{"compound": "(111)-oriented ordered TiGa0.5Al0.5 surface", "space_group": "P4/mmm", "method": "r2SCAN", "surface energy [J/m2]": 1.80}
{"compound": "(121)-oriented KNa2AuO2 surface", "space_group": "Ibam", "method": "r2SCAN", "surface energy [J/m2]": 0.53}
{"compound": "In2Cr3O12", "space_group": "Pbcn", "method": "r2SCAN", "net moment [μB/atom]": 0.00}
{"compound": "(01-12)-oriented Ni2In2Ga surface", "space_group": "P-3m1", "system": "no spin", "method": "PBEsol", "work function [eV]": 4.65}